DFT results

free-standing (112) slab of tetragonal (P42/nmc) Hf0.5Zr0.5O2 with 8 cation layers, indexed on a 3.6 × 3.6 × 5.2 Å cell, Hf and Zr in alternate planes, in-plane lattice relaxed, with areas as cut, bare by r2SCAN+rVV10 (remark: not checked against measurements; the film left that phase as it relaxed, and what it became depends on the search) => mean cation Bader charge in cation layer 1 (counted from the surface, mean of both faces) 2.59 e, mean cation Bader charge in cation layer 2 (counted from the surface, mean of both faces) 2.66 e, mean cation Bader charge in cation layer 3 (counted from the surface, mean of both faces) 2.67 e, mean cation Bader charge in cation layer 4 (counted from the surface, mean of both faces) 2.67 e
free-standing (101) slab of polar orthorhombic (Pca21) HfO2 with 4 cation layers, P_s along c, 1 × (F⁻ adsorbed on the + face, F replacing O on the − face) per cell of area 36 Å² by r2SCAN+rVV10 (remark: not checked against measurements) => mean cation Bader charge in cation layer 1 (counted from the polarization's positive face) 2.62 e, mean cation Bader charge in cation layer 2 (counted from the polarization's positive face) 2.65 e, mean cation Bader charge in cation layer 3 (counted from the polarization's positive face) 2.66 e, mean cation Bader charge in cation layer 4 (counted from the polarization's positive face) 2.62 e